VTc2O9 (space group Cmc21)
functional: r²SCAN+rVV10
number of electrons in occupied 3d states per V atom: 3.0
DOS-weighted average of E − E_VBM over occupied V 3d states: -3.75 eV
number of electrons in occupied 4d states per Tc atom: 4.2
DOS-weighted average of E − E_VBM over occupied Tc 4d states: -6.59 eV
number of electrons in occupied 2p states per O atom: 4.6
DOS-weighted average of E − E_VBM over occupied O 2p states: -4.23 eV

Mg2Rh5PdB2 (space group P4/mbm, no. 127)
functional: DFT (r2SCAN)
number of electrons in occupied 4d states per Rh atom: 8.4
occupied Rh 4d band center relative to the Fermi level: -2.71 eV
number of electrons in occupied 4d states per Pd atom: 9.2
occupied Pd 4d band center relative to the Fermi level: -2.90 eV
number of electrons in occupied 2p states per B atom: 2.4
occupied B 2p band center relative to the Fermi level: -4.63 eV

La3Pt8Bi (space group R3m, no. 160)
functional: DFT (r2SCAN)
number of electrons in occupied 6s states per Bi atom: 1.7
occupied Bi 6s band center relative to the Fermi level: -11.24 eV
number of electrons in occupied 6p states per Bi atom: 3.1
occupied Bi 6p band center relative to the Fermi level: -3.53 eV

ScZrCu3 (space group C2/m, no. 12)
functional: DFT (r2SCAN)
number of electrons in occupied 3d states per Sc atom: 1.9
occupied Sc 3d band center relative to the Fermi level: -1.98 eV
number of electrons in occupied 4d states per Zr atom: 3.3
occupied Zr 4d band center relative to the Fermi level: -2.18 eV
number of electrons in occupied 3d states per Cu atom: 9.7
occupied Cu 3d band center relative to the Fermi level: -3.56 eV

Ni7GeSi2 (space group I4/mmm, no. 139)
functional: DFT (r2SCAN)
number of electrons in occupied 3p states per Si atom: 3.2
occupied Si 3p band center relative to the Fermi level: -4.53 eV

TiNb2Ga2 (space group P4/mbm, no. 127)
functional: DFT (r2SCAN)
number of electrons in occupied 4p states per Ga atom: 2.3
occupied Ga 4p band center relative to the Fermi level: -2.59 eV

C16H17NO2S (space group P21, no. 4)
functional: r²SCAN+rVV10
number of electrons in occupied 2p states per N atom: 3.5
DOS-weighted average of E − E_VBM over occupied N 2p states: -3.42 eV
number of electrons in occupied 3p states per S atom: 1.5
DOS-weighted average of E − E_VBM over occupied S 3p states: -6.85 eV

Ag6SbO6 (space group P-31c)
functional: DFT (r2SCAN)
number of electrons in occupied 4d states per Ag atom: 9.7
occupied Ag 4d band center relative to the Fermi level: -3.22 eV
number of electrons in occupied 5s states per Sb atom: 0.7
occupied Sb 5s band center relative to the Fermi level: -8.96 eV
number of electrons in occupied 5p states per Sb atom: 1.1
occupied Sb 5p band center relative to the Fermi level: -5.61 eV

Pd5GeBi (space group P4/mmm, no. 123)
functional: DFT (r2SCAN)
number of electrons in occupied 4d states per Pd atom: 9.3
occupied Pd 4d band center relative to the Fermi level: -3.12 eV
number of electrons in occupied 4s states per Ge atom: 1.4
occupied Ge 4s band center relative to the Fermi level: -9.83 eV
number of electrons in occupied 4p states per Ge atom: 2.7
occupied Ge 4p band center relative to the Fermi level: -4.23 eV

Y4AlGe8 (space group Pmm2, no. 25)
functional: DFT (r2SCAN)
number of electrons in occupied 4d states per Y atom: 2.2
occupied Y 4d band center relative to the Fermi level: -2.73 eV
number of electrons in occupied 3p states per Al atom: 2.0
occupied Al 3p band center relative to the Fermi level: -5.71 eV
number of electrons in occupied 4s states per Ge atom: 1.4
occupied Ge 4s band center relative to the Fermi level: -8.45 eV

C12H8Cl2N2 (space group P21/c, no. 14)
functional: r²SCAN+rVV10
number of electrons in occupied 2p states per C atom: 2.8
DOS-weighted average of E − E_VBM over occupied C 2p states: -4.94 eV
number of electrons in occupied 1s states per H atom: 0.7
DOS-weighted average of E − E_VBM over occupied H 1s states: -5.95 eV
number of electrons in occupied 2p states per N atom: 3.2
DOS-weighted average of E − E_VBM over occupied N 2p states: -4.06 eV

K3U2HfS6 (space group C2/m)
functional: DFT (r2SCAN)
number of electrons in occupied 3p states per S atom: 4.7
occupied S 3p band center relative to the Fermi level: -4.35 eV

RbAg2NbCl8 (space group P-1, no. 2)
functional: r²SCAN+rVV10
number of electrons in occupied 4p states per Rb atom: 6.0
DOS-weighted average of E − E_VBM over occupied Rb 4p states: -10.08 eV
number of electrons in occupied 4d states per Ag atom: 9.9
DOS-weighted average of E − E_VBM over occupied Ag 4d states: -2.41 eV
number of electrons in occupied 4d states per Nb atom: 3.5
number of electrons in occupied 3p states per Cl atom: 5.4

TiCr2Mn3 (space group P4/mmm, no. 123)
functional: DFT (r2SCAN)
number of electrons in occupied 3d states per Ti atom: 3.0
occupied Ti 3d band center relative to the Fermi level: -1.70 eV
number of electrons in occupied 3d states per Cr atom: 5.1
occupied Cr 3d band center relative to the Fermi level: -2.77 eV
number of electrons in occupied 3d states per Mn atom: 5.6
occupied Mn 3d band center relative to the Fermi level: -3.06 eV

Ti6Ni5Ir (space group C2/m)
functional: DFT (r2SCAN)
number of electrons in occupied 3d states per Ti atom: 2.9
occupied Ti 3d band center relative to the Fermi level: -2.31 eV
number of electrons in occupied 3d states per Ni atom: 8.8
occupied Ni 3d band center relative to the Fermi level: -2.51 eV
number of electrons in occupied 5d states per Ir atom: 8.0
occupied Ir 5d band center relative to the Fermi level: -3.88 eV

LaZrNi2 (space group P4/mmm, no. 123)
functional: DFT (r2SCAN)
number of electrons in occupied 3d states per Ni atom: 8.8
occupied Ni 3d band center relative to the Fermi level: -1.97 eV